Calculated properties

formula & space group & system & method & remark & result \\
\hline
Ti2AlC & P63/mmc & Nb on Al's site & optB86b-vdW on r2SCAN geometries & not checked against measurements & solution energy (against bulk Nb and bulk Al) 1.74 eV \\
titanium diffusion along the Σ11 (332)[1$\bar{1}$0] symmetric tilt grain boundary in face-centered cubic aluminum & - & - & PBEsol & the same calculation in r2SCAN missed its lab check; may depend on the cell's width & activation energy in the easiest direction minus the bulk's -0.87 eV; activation energy in the easiest direction minus the bulk's, plus the segregation energy -0.92 eV \\
non-crystalline InGaZnO$_{4}$ carrying 6.9 OH per nm² of surface & - & C atom (bonded to 3 H and C; one of 4 alike) of intact adsorbed SiH2(NEt2)2, surface concentration Γ = 0.43 nm⁻² & r2SCAN ΔSCF on r2SCAN+rVV10 geometries & its lab check passed, but had no case like this; one small patch, and a learned potential made the glass; the surface is metastable, as it has a lower form; at best metastable, as a reacted form is lower; a bond of the surface opens & core-level C 1s binding energy (from the vacuum level of the adsorbate-free surface, calibrated to one measured line) 289.46 eV \\
α-quartz SiO2 & P3221 & Al on Si's site next to interstitial K, charge +1, spin 1/2, about C1 symmetry, nucleus: Si with 4 O at 1.60 to 1.63 Å, 3.47 Å from the atom with the most spin & HSE06 & HSE06, which gave the structure, may spread the hole too far; the isotropic part lacks core polarization & isotropic ²⁹Si hyperfine coupling a 13.0 MHz; axial ²⁹Si hyperfine coupling b (A∥ = a + 2b) 0.46 MHz \\
rutile TiO2 with 2 Y for Ti and 1 W for Ti in 16 formula units & - & lowest arrangement found, stress-free, space group P1 & r2SCAN+rVV10 & not checked against measurements; the rutile cell can't hold a distortion that may lower it & largest displacement of O from its ideal site 0.39 Å \\
layered hexagonal (held flat) ZnO with Be on 8.33% of the cation sites & - & clamped to the wurtzite phase's (0001) plane at -3% biaxial strain, one quasi-random Zn44Be4O48 cell & LDA & not checked against measurements & lattice constant a 3.047 Å; lattice constant c 5.653 Å \\
amorphous InGaZnO_x (In/Ga/Zn molar ratio 10/1/1) & - & In atom (bonded to 5 O; 2.22 Å from the defect) at an O vacancy (charge +2; the missing O was bonded to 2 In and 1 Zn; nearest metals Zn at 1.9 Å, In at 2.2 Å, In at 2.3 Å, In at 3.2 Å and In at 3.5 Å) & HSE06 on r2SCAN geometries & such values missed their lab check, which had only other elements; a learned potential made the glass & quadrupole coupling C_Q of ¹¹⁵In 199 MHz \\
cubic In$_{2}$O$_{3}$ & - & W–vacancy complex (W$_\text{In}$–V$_\text{In}$), charge +1, spin 1/2, on the In site with 6 O at a mean 2.18 Å and the In site with 6 O at a mean 2.19 Å, about C1 symmetry, nucleus: In with 6 O at 2.15 to 2.20 Å, 4.51 Å from the atom with the most spin & HSE06 & this charge is never the stable one; the isotropic part lacks core polarization & isotropic ¹¹⁵In hyperfine coupling a -20.9 MHz; axial ¹¹⁵In hyperfine coupling b (A∥ = a + 2b) 1.08 MHz \\
monoclinic HfO$_{2}$ & - & Zr–vacancy complex (Zr$_\text{Hf}$–V$_\text{O}$), charge -2, on the O site with 4 Hf at 2.14 to 2.25 Å, atom: Hf with 6 O at 2.11 to 2.24 Å, 2.0 Å from the defect & r2SCAN & the ground state's spin is unsure; the vacancy's electrons may be shared out unevenly & Bader charge of Hf (ground state) 2.13 e; change in the Bader charge of Hf (from the perfect crystal) -0.52 e \\
layered hexagonal AlN co-doped with 4.17 cat% Ca and 4.17 cat% Sn, held flat & - & zero stress, one Al$_{44}$Ca$_{2}$Sn$_{2}$N$_{48}$ special quasirandom structure (SQS) & r2SCAN+rVV10 & - & mean Bader charge of Al 2.52 e; mean Bader charge of Ca 1.38 e; mean Bader charge of Sn 2.17 e; mean Bader charge of N -2.46 e \\
CH3CHCH2 adsorbed on Si/Ti-terminated C54-TiSi2(131) (axes a < b < c) & - & - & optB88-vdW//rev-vdW-DF2 & the same calculation in rev-vdW-DF2 missed its lab check on binding energies & harmonic free energy of adsorption at 10 Pa (200 °C) 0.10 eV; harmonic free energy of adsorption at 10 Pa (300 °C) 0.38 eV; harmonic free energy of adsorption at 10 Pa (400 °C) 0.66 eV \\
H interstitial in amorphous In-Ga-Sn-O (In:Ga:Sn = 4:1:1) & - & H attached to both Ga (1.83 Å) and In (1.87 Å), 2.54 Å from the closest O, charge state q = -1 & r2SCAN & a learned potential made the glass; this method's wavenumbers just missed their lab check & highest harmonic wavenumber of H 1424 cm-1; Bader charge of H -0.46 e \\